DFT results

crystal	symmetry	system	theory	remark	result	experiment
Ca2Pd2Ga	C2/c	(11-1) slab	RPBE	-	hydrogen adsorption energy calculated with the RPBE functional -0.37 eV	-
LaPdIn4	Cmcm	(100) surface	r²SCAN	-	vacuum work function 4.0 eV	-
LaTe3 (lanthanum tritelluride)	Cmcm	(010) slab	r2SCAN+rVV10	-	γ_surf 0.2 J/m²	-
wurtz-stannite Cu2CdSiS4	-	Na_i center	a hydrogen-like model (on r2SCAN's band mass)	a hydrogen-like estimate	E_C − E_D (HSE06) 0.04 eV; ionisation energy of the defect's deepest level with respect to the nearer band edge (HSE06) 0.04 eV	-
pseudowollastonite-type strontium germanate	-	(10-1) slab	r²SCAN	-	electron affinity (semilocal DFT) 3.15 eV; semi-local DFT ionization potential (IP) 7.28 eV	-
Nb3Te4	P63/m	-	GGA-PBEsol	-	calculated electronic band gap 0.0 eV	band gap = 0 eV (Nb3Te4 type, a metal, no gap)
Ba16Zr3Ti12MoO48	Cm	-	r²SCAN	-	bulk modulus B 134 GPa	-
SnBrF	P4/nmm	(001) slab	DD-RSH-CAM, as a correction to r2SCAN+rVV10	the crystal distorts in a learned potential	electron affinity χ calculated with DD-RSH-CAM 4.20 eV; ionisation potential of the most stable crystal face calculated with DD-RSH-CAM 7.44 eV	-
ZrMnGe	Pnma	(210) slab	r²SCAN	-	vacuum work function 4.3 eV	-
HgXe7I8F56	C2/m	(010) surface	r2SCAN+rVV10	-	γ_surf 0.2 J/m²	-
Fe4CoGe2	R-3m	(0001) surface	RPBE	on (0001), nearest to Co	dissociative adsorption barrier of gas-phase NH3 (RPBE) 0.87 eV; DFT-RPBE NH3 dissociation barrier relative to the adsorbed molecule 1.51 eV; transition-state energy E_TS for dissociative adsorption of NH3 with the RPBE functional 0.87 eV; RPBE dissociative adsorption energy of NH3 (adjacent fragments) 0.33 eV	-
MgMo2O4	Fd-3m	(111) surface	r2SCAN+U+rVV10	about 1.5 eV more on a face of like energy	electron affinity (semilocal DFT) 0.50 eV; semi-local DFT ionization potential (IP) 3.66 eV	-